crystal	symmetry	case	method	result
BaF8La2	C2/m, #12	-	HSE06	high-frequency dielectric constant ε∞ 2.41; refractive index n 1.55; birefringence Δn 0.036; reflectivity below the band gap 0.047; high-frequency polarizability α∞ 13.4 Å³ per formula unit
Mg3SeTe2	Cc, #9	n-type carriers	r2SCAN + spin-orbit coupling	thermopower at room temperature for a doping level of 1e+18 cm⁻³ -291 μV K⁻¹; thermopower at room temperature for a doping level of 1e+19 cm⁻³ -121 μV K⁻¹; thermopower at room temperature for a doping level of 1e+20 cm⁻³ -78 μV K⁻¹